## CrGa2MgRh4 (P4/mmm)
PBEsol results
polycrystalline transverse sound velocity: 3.153 km/s
ΘD (elastic): 439.9 K